- orthorhombic GdNpPO (Pmc2_1): r2SCAN Np 5f PDOS per atom integrated over occupied states 4.1, band center ε_5f − E_VBM of occupied Np states -0.89 eV, P 3p PDOS per atom integrated over occupied states 3.7, band center ε_3p − E_VBM of occupied P states -2.61 eV, O 2p PDOS per atom integrated over occupied states 4.7, band center ε_2p − E_VBM of occupied O states -5.60 eV
- hexagonal NdMg2Cu9 (P6_3/mmc): r2SCAN interband contribution to ε2 at 3 eV 8.4, interband contribution to ε2 at 5 eV 6.1
- monoclinic Rb3GdF6 (C2): r2SCAN total magnetic moment per atom 0.70 μB/atom
- orthorhombic BiPtTe (Pmn2_1): r²SCAN+rVV10 zz component of the Bi electric-field-gradient tensor in its principal axis system 53.0 ×10²¹ V/m², Bi quadrupolar asymmetry parameter ηQ 0.03, abs(CQ) for Bi 541 MHz, position of the highest-frequency peak in the bismuth NQR spectrum 90.1 MHz, zz component of the Te electric-field-gradient tensor in its principal axis system 13.4 ×10²¹ V/m², Te quadrupolar asymmetry parameter ηQ 0.27
- orthorhombic KLiCu2Cl4 (I222): r²SCAN+rVV10 abs(CQ) for Li 0.024 MHz, position of the highest-frequency peak in the lithium NQR spectrum 0.012 MHz, zz component of the Cu electric-field-gradient tensor in its principal axis system -7.87 ×10²¹ V/m², Cu quadrupolar asymmetry parameter ηQ 0.34, abs(CQ) for Cu 41.9 MHz, position of the highest-frequency peak in the copper NQR spectrum 21.3 MHz
- monoclinic Ba2Au6InAl (C2/m): r2SCAN reflectance at 450 nm 56 %, reflectance at 550 nm 59 %, reflectance at 633 nm 62 %, reflectance at 650 nm 62 %
- triclinic Sr(ClO4)2·4H2O (P-1): r²SCAN+rVV10 bulk elastic modulus 26 GPa
- tetragonal Sc4MnAg3 (P4/mmm): r2SCAN maximum sphere-projected spin moment 3.93 Bohr magnetons
- monoclinic YPS4 (yttrium thiophosphate) (C2/m): r²SCAN+rVV10 shifted to the HSE06 gap principal refractive index at 589 nm (axis inclined 23° to c) 2.29, refractive index n along [010] at λ = 589 nm 2.38, RI at 589 nm (vibration direction 20° from a) 2.44
- rhombohedral LiThNSe (R-3m): r²SCAN with spin–orbit coupling magnitude of the valence-band spin splitting 0.00 meV, VB spin-splitting coefficient α 0.00 eV Å, energy separation of the spin-split conduction bands 0.00 meV, spin-splitting coefficient αCB 0.00 eV Å
- monoclinic K2CaPbCl6 (P2_1/c): r²SCAN+rVV10 energy above the convex hull 22 meV atom⁻¹, atomization energy per atom 3.70 eV/atom, density 3.06 g/cm³, heat of formation with spin-orbit effects included -2.168 eV/atom
- monoclinic Hf4BSe5 (C2/m): r2SCAN electronic density of states at the Fermi level N(EF) 0.25 per eV per atom